Within r2SCAN+rVV10, BaAl2Se4 (space group Cccm) is found to have an electron mass (along a) of 0.44 m_e, an electron mass (along c) of 0.51 m_e and an electron mass (along b) of 0.87 m_e. CuScSnSe3 (space group P21/m) was studied in DFT (r2SCAN), where its electron mass (along b) equals 0.46 m_e, its electron mass (at 17° from [10−1]) equals 1.0 m_e and its electron mass (at 13° from [101]) equals 1.8 m_e. Lu2V2O7 (space group P1) was studied in r2SCAN+U, where its electron mass (at 25° from the normal to the bc plane) equals 5.4 m_e, its electron mass (at 12° from [11−1]) equals 6.8 m_e and its electron mass (at 16° from [011]) equals 18 m_e. KNaCuBr4 (space group P-1) was studied in r2SCAN+rVV10, where its electron mass (along a) equals 0.70 m_e and its electron mass (along [011]) equals 40 m_e. K3Sc3ZrSe8 (space group R-3m) was studied in r2SCAN+rVV10, where its electron mass (in the ab plane) equals 0.73 m_e and its electron mass (along c) equals 1.6 m_e. Within r2SCAN+rVV10, BaSrAs2 (space group P-62m) is found to have an electron mass (in the ab plane) of 0.91 m_e and an electron mass (along c) of 0.086 m_e. KEuCr2O8 (space group C2/m) was studied in DFT (r2SCAN), where its electron mass (along a) equals 10 m_e and its electron mass (along b) equals 25 m_e. Li2Cu2US4 (space group C2/m) was studied in DFT (r2SCAN), where its electron mass (along b) equals 3.5 m_e and its electron mass (at 9° from c) equals 19 m_e. Within DFT (r2SCAN), Sr2ScPaO6 (space group P21/c) is found to have an electron mass (at 7° from [10−1]) of 28 m_e. Li5RhO4 (space group P2/m) was studied in DFT (r2SCAN), where its electron mass (along b) equals 3.2 m_e, its electron mass (at 8° from [101]) equals 4.2 m_e and its electron mass (at 4° from [10−1]) equals 6.1 m_e. C6H4IN3 (space group P21/c) was studied in r2SCAN+rVV10, where its electron mass (at 16° from a) equals 1.8 m_e, its electron mass (along b) equals 2.0 m_e and its electron mass (at 16° from the normal to the ab plane) equals 3.9 m_e. C15H20N4 (space group C2/m) was studied in r2SCAN+rVV10, where its electron mass (at 6° from the normal to the bc plane) equals 12 m_e, its electron mass (along b) equals 15 m_e and its electron mass (at 6° from c) equals 40 m_e. Within DFT (r2SCAN), RbLiHfS3 (space group Cmcm) is found to have an electron mass (along c) of 0.32 m_e and an electron mass (along a) of 0.49 m_e. Within r2SCAN+rVV10, HgCd2Se3 (space group Cc) is found to have an electron mass (at 18° from the normal to the ab plane) of 0.057 m_e and an electron mass (across that direction) of 0.058 m_e. Within DFT (r2SCAN), Fr2(NH3)H2 (space group Cm) is found to have an electron mass (along b) of 0.72 m_e, an electron mass (at 2° from the normal to the ab plane) of 0.98 m_e and an electron mass (at 2° from a) of 1.6 m_e. Na3NdEr2Se6 (space group C2/m) was studied in r2SCAN+rVV10, where its electron mass (along a) equals 0.44 m_e, its electron mass (along b) equals 0.45 m_e and its electron mass (normal to the ab plane) equals 0.66 m_e.